Computed values

| crystal | symmetry | system | theory | remark | result |
|---|---|---|---|---|---|
| amorphous In-Zn mixed oxide with a molar In-to-Zn ratio of 1:2 | - | O atom (bonded to 3 In and 1 Zn at 2.13 to 2.33 Å), defect-free, quenched sample 7 | r2SCAN | such values missed their lab check; a learned potential made the glass | quadrupole coupling C_Q of ¹⁷O -2.94 MHz; field-gradient asymmetry η 0.31 |
| Al1 Ru1 | Pm-3m | beryllium diffusion by exchange with a vacancy, on Al's site, paired with a vacancy of Al, rich limits set by the pure elements or spontaneous vacancies, ignoring other compounds | r2SCAN | this method missed its lab check; an upper bound; the vacancy wasn't relaxed in its final electronic state; diffusion in real samples may be far faster | activation energy of diffusion with equilibrium vacancies (Ru-rich) 5.49 eV; activation energy of diffusion with equilibrium vacancies (Al-rich) 6.92 eV |
| CH3CHC(a) → CH2CHC(a) + H(a) on the Si-terminated (110) face of Mo5Si3 | - | - | r²SCAN+rVV10//rev-vdW-DF2 | the same calculation in rev-vdW-DF2 missed its lab check | activation barrier from the adsorbed reactant 1.22 eV |
| single Pd adatom on the bare wurtzite ZnO(10-10) surface | - | - | transition-state theory on PBEsol with r²SCAN+rVV10's prefactor | the same calculation in r2SCAN+rVV10 missed its lab check on barriers | rate per path of hopping in the second easiest direction (25 °C) 270 s⁻¹; rate per path of hopping in the second easiest direction (100 °C) 25000 s⁻¹; rate per path of hopping in the second easiest direction (250 °C) 4.3e+06 s⁻¹; rate per path of hopping in the second easiest direction (400 °C) 7.5e+07 s⁻¹ |
| amorphous multicomponent oxide with In, Ga and Zn cations in a mole ratio of 1:4:1 | - | O atom (of a hydroxyl; neighbours Ga at 1.95 Å (which has 4 O), Zn at 2.23 Å (5 O), In at 2.42 Å (5 O); H at 0.984 Å; 0.98 Å from the defect) at an O vacancy holding two H (charge +2; as one H on metal and a hydroxyl; the missing O was bonded to 1 In, 1 Ga and 1 Zn; nearest metals Ga at 2.0 Å, In at 2.2 Å, Zn at 2.2 Å, Ga at 3.2 Å and Ga at 3.8 Å) | r²SCAN ΔSCF | a learned potential made the glass; without the cell's charged background, about 0.2 eV higher per unit of positive charge | core-level O 1s binding-energy shift (relative to its element's mean in the defect-free film) 1.45 eV |
| gaseous ZnMeI | - | name: iodo(methyl)zinc | G0W0@ωB97X-D3(BJ)//ωB97X-D3(BJ) | not checked against measurements | binding energy of occupied level 8 (counted from the highest, with levels of like energy grouped) 22.1 eV |
| α-Al2O3 | - | aluminum self-interstitial (Al_i), net spin 1 μB at charge 0 and 0 μB at charge -1, in a metastable form at charge 0 | HSE06 | - | transition level above valence band (0/-1) 7.04 eV; transition level below conduction band (0/-1) 1.07 eV |
| clean rhodium (111) surface | - | ordered monolayer of the sulfonic acid C6H6O3S (R-SO3H → RSO3* + ½ H2, R = phenyl) | r²SCAN+rVV10 on rev-vdW-DF2 geometries | not checked against measurements; a small difference, which magnifies errors | reaction energy per added molecule (on going from 3.22 to 4.02 per nm², negative if favourable) -2.4 eV; reaction energy per added molecule (on going from 4.02 to 4.60 per nm², negative if favourable) -1.7 eV |
| amorphous Al2O3 on the (-201) surface of β-Ga2O3 | - | O atom (bonded to 1 H at 1.00 Å and 2 Al at 1.76 to 1.80 Å; bonded to the added H; 1.2 Å into the amorphous Al2O3 from the interface) at an O vacancy with added H (charge +3; 1.6 Å into the amorphous Al2O3 from the interface) in a stack | HSE06 ΔSCF | atoms' shifts narrowly missed their lab check; one small model of the interface; the glass has partly ordered; includes a wider rearrangement of the stack; atoms move off their sites; the passivant doesn't stay bonded at the defect | core-level O 1s binding-energy shift (relative to the same atom without the defect) 2.61 eV |
| baddeleyite (ZrO2) | - | complex of carbon replacing oxygen and magnesium replacing zirconium (C_O–Mg_Zr), charge -1, spin 1/2, on the O site with 3 Zr at a mean 2.09 Å, about C1 symmetry, nucleus: Zr with 6 O at 2.05 to 2.29 Å and 1 C at 2.61 Å, 2.61 Å from the atom with the most spin | DD-PBE0 on HSE06 geometries | this charge is never the stable one | net spin on the atom (in its Voronoi cell) 0.094 electrons |
| aqueous cleavage of the Zn-O bond of Zn(OH)(H2O)2-OIn(OH)2(H2O) (a cluster model of an oxide of In, Ga, Zn or Sn, such as IGZO or ITO) by H2O2 (keeping its O-O bond) | - | 3 further explicit waters, etchant at 1 mol/L, a path on which the metal first binds the new group | ωB97M-V/SMD//B3LYP-D4 | this method missed its lab check; includes the metal's uptake of water; the metal may hold too few waters; forms with a further bridge, which can be much lower, were left out | Gibbs energy of the reactant complex relative to the separated reactants (25 °C) -15.1 kJ/mol; Gibbs energy of the first transition state relative to the separated reactants (Zn-O forms, 25 °C) -0.3 kJ/mol; Gibbs energy of the first intermediate relative to the separated reactants (with the bond whole and a new group other than water on the metal, 25 °C) -9.8 kJ/mol; Gibbs energy of the second transition state relative to the separated reactants (H transfer, 25 °C) -4.7 kJ/mol; Gibbs energy of the second intermediate relative to the separated reactants (with the bond whole and a new group other than water on the metal, 25 °C) -7.1 kJ/mol; Gibbs energy of the third transition state relative to the separated reactants (Zn-O breaks, 25 °C) 18.6 kJ/mol |
| amorphous In-Zn oxide (In:Zn = 1:1) | - | O atom (bonded to 2 In and 2 Zn; 3.97 Å from the defect) at an O vacancy holding one H (charge +1; as H on metal; the missing O was bonded to 3 In and 1 Zn; nearest metals Zn at 1.8 Å, In at 2.2 Å, In at 2.3 Å, In at 2.8 Å and In at 2.9 Å) | HSE06 on r²SCAN geometries | such values missed their lab check; a learned potential made the glass | quadrupole coupling C_Q of ¹⁷O 2.92 MHz |
| zinc-blende InP | F-43m | complex of selenium replacing phosphorus and hydrogen at an interstitial site (Se_P–H_i), charge 0, atom: P with 4 In at 2.53 to 2.57 Å, 3.1 Å from the defect | HSE06 ΔSCF on r²SCAN geometries | such values missed their lab check, which had only other elements; one k-point can split like atoms by about 0.3 eV | core-level P 2p binding-energy shift (relative to the perfect crystal) -0.15 eV |
| Pt replacing one P atom in isolated phosphorene | - | - | rev-vdW-DF2 | depends on the cell's size; the same atoms are lower as another defect; not checked against measurements | formation energy when neutral (from fcc Pt and black P) 0.79 eV; formation energy when neutral (with P from the monolayer itself and the rest from the elements) 0.89 eV |
| AlN(0001), with OH on three in four of the top Al atoms and H2O on the rest | - | recoil ejection of Al(OH) from the surface, kick along the outward normal to the group Al(OH) as a whole, which has 3 Al-N bonds to the surface and whose Al lies 2.28 Å below the highest atom, 1.00 nm² cell at 0 K, one trajectory after a recoil of 12.62 eV | r²SCAN molecular dynamics | may be off, as the trajectory didn't conserve energy well | rise of the Al(OH) (at 7.32 fs) 0.53 Å; rise of the Al(OH) (at 15.16 fs) 1.04 Å; rise of the Al(OH) (at 24.03 fs) 1.50 Å; rise of the Al(OH) (at 37.53 fs) 2.01 Å; rise of the Al(OH) (at 58.53 fs) 2.51 Å; rise of the Al(OH) (at 87.03 fs) 3.02 Å |
| CH3 adsorbed on Ru(0001) precovered with 1.3 cod per nm² | - | 1.59 nm² cell, cod: 1,5-cyclooctadiene | r²SCAN+rVV10//rev-vdW-DF2 | the same calculation in rev-vdW-DF2 missed its lab check on clean surfaces; the clean surface's cell may differ in width | change in adsorption energy from the clean surface (positive if weaker) 0.31 eV |
| BF3 on hydroxylated bixbyite In2O3(111) with 3.4 bridging OH per nm² | - | coverage 0.56 per nm², intact | ωB97M-V//r²SCAN+rVV10 | not checked against measurements | adsorption energy (negative if bound) -2.25 eV |
| MgO | Fm-3m | Os on Mg's site, charge 0 | r2SCAN | - | Bader charge of O (mean over 6 atoms 2.2 Å from the defect's centre) -1.54 e; Bader charge of Mg (mean over 9 atoms 3.0 Å from the defect's centre) 1.67 e |
| pristine TiN(100) | - | surface Ti atom (bonded to 5 N, and to N of the adsorbate; level with the adsorbate-free surface's top heavy atom; one of 2 alike) beside the adsorbed product of the step SiH(NMe2)3 → SiH(NMe2)2* + NMe2*, coverage 0.86 per nm² | PBEsol ΔSCF on r²SCAN+rVV10 geometries | its lab check passed, but had no case like this; the program warned about the relaxation's electronic state; the product may have lower forms | core-level Ti 2p3/2 binding-energy shift (relative to the substrate's own line) 0.20 eV |
| perovskite SrTiO3 with 1 Na for Sr and 1 Nb for Ti in 8 formula units | - | one quasi-random cell, stress-free | LDA | not checked against measurements | energy relative to 0.875 perovskite SrTiO3 + 0.125 perovskite NaNbO3 32.0 meV per formula unit |
| InGaZnO4 (amorphous, 6.9 surface OH per nm²) | - | O atom (in a molecule with no bond to the surface; bonded to C; one of 6 alike) of intact adsorbed W(CO)6, coverage 0.86 per nm² | r²SCAN on r²SCAN+rVV10 geometries | one small patch, and a learned potential made the glass; the surface is metastable, as it has a lower form | Bader charge of O (ground state) -1.14 e; Bader charge of O (with the core hole, counting its charge) -0.69 e; adsorbate's gain of Bader electrons with the core hole (which overstates the charge transfer) 0.06; range of the initial-state O 1s shifts over the like atoms (highest less lowest) 0.10 eV |
| the transition state of the gas-phase ligand exchange Rh(Me-amd)(CO)2 + AlCl3 → RhCl(CO)2 + Al(Me-amd)Cl2 | - | singlet path, step 2 of 2; Me-amd: N,N'-dimethylacetamidinate | ωB97X-D3(BJ) | - | magnitude of the imaginary frequency 52 cm-1; total Hirshfeld charge on the first reactant's atoms 0.35 e |
| amorphous multicomponent oxide with In, Ga and Zn cations in a mole ratio of 2:1:2 | - | In atom (bonded to 4 O; to 5 O without the defect; 2.61 Å from the defect) at interstitial H (charge +1; as a hydroxyl; nearest metals In at 2.6 Å, In at 2.7 Å, Ga at 2.7 Å, In at 2.8 Å and In at 3.0 Å) | r2SCAN | not checked against measurements; a learned potential made the glass; without the cell's charged background, about 0.2 eV higher per unit of positive charge; with the core hole its sign may differ | initial-state In 1s binding-energy shift (relative to its element's mean in the defect-free film) 0.15 eV; initial-state In 1s binding-energy shift (relative to the same atom without the defect) 0.34 eV |
| an extra Zn atom in amorphous W39Si23N38 | - | relaxed from the largest voids, mean over sites | PBEsol on r²SCAN geometries | the same calculation in r2SCAN missed its lab check; a learned potential made the glass; the glass settled further at some sites; single hops understate the barrier to diffusion | barrier of the easiest single hop 1.40 eV |